DFT results

- YScInN$_{3}$, (110)-oriented film, t ≈ 10 Å, outermost Y atoms replaced with La: HSE06 hybrid DFT calculated band gap E$_{g}$ 1.3 eV
- monoclinic Ga₂TeSSe (Cc): DFT (PBEsol) calculated band gap E$_{g}$ 1.0 eV